First-principles data

Crystal & Symmetry & Method & Theoretical E$_{gap}$ [eV] & experimental value \\
\hline
Ba14AcBi7In6O42 & R-3 & r2SCANh & 1.76 & - \\
cubic Pt1 Si1 Sr1 & P2$_{1}$3 & DFT-r2SCAN & 0.00 & - \\
Cs2K7Sb3 & P-3m1 & optB86b-vdW & 1.06 & - \\
zinc-blende ZnS & F-43m & DFT-HSE06 & 3.28 & band gap 3.68 eV (cubic, 298 K) \\
orthorhombic As1 Ge8 Te1 & Cmc2$_{1}$ & r2SCAN+D4 & 0.53 & - \\
AlSiCN & P3m1 & DD-r2SCANH & 5.04 & - \\
triclinic O42 Rb9 Rh8 Sc1 Sn12 & P$\bar{1}$ & DFT-HSE06 & 3.24 & - \\
monoclinic Br2 S2 Ta1 & C2/m & G0W0 with spin-orbit coupling & 2.98 & - \\
trigonal O14 Ru3 Sr6 & P3 & r2SCAN+rVV10 & 0.00 & - \\
tetragonal Au1 Cu2 P1 S4 & I$\bar{4}$ & HSE06+D3 & 2.03 & - \\
trigonal Mg1 O6 Pd1 Te1 & P312 & DFT-HSE06 & 3.41 & - \\
monoclinic Al1 Be1 Ga1 Ge1 N4 & Pc & DFT-r2SCAN & 3.84 & - \\
ThBi3N & P21/m & r2SCAN+rVV10 & 0.00 & - \\
Na2Zr2In2N & P-3m1 & r2SCAN+rVV10 & 0.00 & - \\
tetragonal O16 Re1 Tc3 Tl2 & I$\bar{4}$ & DFT-HSE06 & 1.00 & - \\
monoclinic As2 Cl1 F1 Ge2 S6 & Cm & HSE06+D3 & 2.92 & - \\
GeSi35C36 & P3m1 & DFT-HSE06 & 1.07 & - \\
tetragonal Ca1 Co3 Mg1 Na1 Si3 Y1 & P4/nmm & r2SCAN+rVV10 & 0.00 & - \\
orthorhombic As1 O4 Ta1 & Pna2$_{1}$ & DFT-HSE06 & 4.46 & - \\
monoclinic As2 Ge3 P1 & C2/m & DFT-HSE06 & 0.98 & - \\
tetragonal Ga1 In3 N4 & I$\bar{4}$2m & DFT-r2SCAN & 0.27 & - \\
BaAuH & P4/nmm & DFT-HSE06 & 1.15 & - \\
orthorhombic Ba3 Cs1 Hf1 O13 Pt1 Rb1 Ta2 & Cmcm & r2SCAN+rVV10 & 1.74 & - \\
cubic Cs1 F6 Na1 Rb1 Tl1 & F$\bar{4}$3m & DFT-HSE06 & 5.67 & - \\